DFT results

CuMg$_{14}$ZnO$_{16}$ (Pmmm) by r²SCAN => electron DOS effective mass 7.3 m_0, conduction band effective density of states N$_{c}$ at room temperature 5e+20 per cm³, energy distance to the next-lowest conduction band with the same spin orientation 2.58 eV, effective hole mass 4.8 m_0, hole DOS mass m$_{dh}$ 5.3 m_0, effective valence band density of states (300 K) 3.1e+20 per cm³
Ca$_{2}$(BO$_{3}$)(OH)·H$_{2}$O (P1) by r²SCAN => electron DOS effective mass 0.54 m_0, conduction band effective density of states N$_{c}$ at room temperature 1e+19 per cm³, energy of the next conduction band above the lowest one 2.02 eV, effective hole mass 6.6 m_0, hole DOS mass m$_{dh}$ 14 m_0, effective valence band density of states (300 K) 1.3e+21 per cm³
BiScO$_{3}$ (C2/m) by r²SCAN => electron DOS effective mass 1.5 m_0, conduction band effective density of states N$_{c}$ at room temperature 4.6e+19 per cm³, energy of the next conduction band above the lowest one 0.22 eV, effective hole mass 2.3 m_0, hole DOS mass m$_{dh}$ 4.1 m_0, effective valence band density of states (300 K) 2.1e+20 per cm³
Rb$_{3}$KMn$_{2}$Cl$_{8}$ (P$\bar{3}$m1) by r²SCAN+U+rVV10 => electron DOS effective mass 0.51 m_0, conduction band effective density of states N$_{c}$ at room temperature 9.2e+18 per cm³, energy distance to the next-lowest conduction band with the same spin orientation 0.54 eV, effective hole mass 8.8 m_0, hole DOS mass m$_{dh}$ 13 m_0, effective valence band density of states (300 K) 1.1e+21 per cm³
Rb$_{2}$CaVCl$_{6}$ (Fm$\bar{3}$m) by r²SCAN+U+rVV10 => electron DOS effective mass 3.9 m_0, conduction band effective density of states N$_{c}$ at room temperature 2e+20 per cm³, energy distance to the next-lowest conduction band with the same spin orientation 0.01 eV, effective hole mass 5.2 m_0, hole DOS mass m$_{dh}$ 5.6 m_0, effective valence band density of states (300 K) 3.3e+20 per cm³
Gd$_{3}$RuO$_{7}$ (Cmcm) by r²SCAN => electron DOS effective mass 8.2 m_0, conduction band effective density of states N$_{c}$ at room temperature 5.9e+20 per cm³, energy distance to the next-lowest conduction band with the same spin orientation 0.05 eV, effective hole mass 3.2 m_0, hole DOS mass m$_{dh}$ 4.1 m_0, effective valence band density of states (300 K) 2.1e+20 per cm³
Sr2NF (R3m) by r²SCAN => electron DOS effective mass 0.36 m_0, conduction band effective density of states N$_{c}$ at room temperature 5.4e+18 per cm³, energy of the next conduction band above the lowest one 2.26 eV, effective hole mass 5.9 m_0, hole DOS mass m$_{dh}$ 27 m_0, effective valence band density of states (300 K) 3.5e+21 per cm³
CuIrF$_{6}$ (P$\bar{1}$) by r²SCAN => electron DOS effective mass 5.8 m_0, conduction band effective density of states N$_{c}$ at room temperature 3.5e+20 per cm³, energy distance to the next-lowest conduction band with the same spin orientation 0.29 eV, energy distance to the bottom of the conduction band of opposite spin 2.29 eV, effective hole mass 4.5 m_0, hole DOS mass m$_{dh}$ 5.6 m_0